{"formula": "hcp Al", "sg": "P63/mmc, no. 194", "xc": "DFT-PBE", "DOS near E_F (about ±0.2 eV) [states/eV per atom]": 0.427, "average electron speed at the Fermi level [10⁵ m/s]": 14.67}
{"formula": "CaIr2", "sg": "Fd-3m, no. 227", "case": "on the lattice of SrIr2", "xc": "DFT (LDA)", "DOS near E_F (about ±0.2 eV) [states/eV per atom]": 1.117}
{"formula": "TiNb", "sg": "Pmm2, no. 25", "xc": "DFT-r2SCAN", "DOS near E_F (about ±0.2 eV) [states/eV per atom]": 1.239}
{"formula": "TaVN2", "sg": "P-6m2, no. 187", "case": "+2% biaxial strain in the (0001) plane, other dimensions held", "xc": "DFT-r2SCAN", "DOS near E_F (about ±0.2 eV) [states/eV per atom]": 0.073, "E(ε) − E(0) [meV per atom]": 19.26, "⟨σ_∥⟩ (tension positive) [GPa]": 15.35}
{"formula": "FePtNi", "sg": "P3m1, no. 156", "xc": "DFT-PBE", "DOS near E_F (about ±0.2 eV) [states/eV per atom]": 0.896, "average electron speed at the Fermi level [10⁵ m/s]": 3.930, "near-E_F spin polarization [%]": -58.97, "largest atomic spin magnetic moment [Bohr magnetons]": 2.830}
{"formula": "BeSnCTe", "sg": "I212121, no. 24", "xc": "DFT-PBEsol", "remark": "doubtful", "DOS near E_F (about ±0.2 eV) [states/eV per atom]": 0.177}
{"formula": "TiWRu2", "sg": "P4/mmm, no. 123", "case": "-4.5% biaxial strain in the (001) plane, other dimensions held", "xc": "DFT-PBE", "DOS near E_F (about ±0.2 eV) [states/eV per atom]": 0.652, "average electron speed at the Fermi level [10⁵ m/s]": 5.220, "E(ε) − E(0) [meV per atom]": 123.0, "⟨σ_∥⟩ (tension positive) [GPa]": -32.33}
{"formula": "ZrNbSi4", "sg": "F222, no. 22", "xc": "DFT-PBE", "DOS near E_F (about ±0.2 eV) [states/eV per atom]": 0.221}